First-principles data

[transition-state theory on HSE06-D3(BJ)//r2SCAN+rVV10] amorphous SiO2 with 4.1×10¹⁴ OH/cm², reaction O-H* + MoOCl4 → O-MoOCl3* + HCl at a full inhibitor layer of trimethoxy(propyl)silane (bound by Si(nPr)(OMe)3 + H* → SiC5H13O2* + CH4O; 2.8 per nm²), 1.45 nm² cell, gas at 10 Pa (remark: not checked against measurements; one patch of a glass that a learned potential made; the slab has a lower form; with estimated vibrations): common logarithm of the forward reaction rate coefficient (per second, from the adsorbed state) at 400 °C = -10.9